According to DFT-LDA, cesium rubidium cadmium fluoride (CsRb2CdF5) [Immm, no. 71] has a calculated band gap of 4.14 eV.
According to hybrid DFT (HSE06), Cd6Si2NF [Fm-3m, no. 225] has a calculated band gap of 0.00 eV.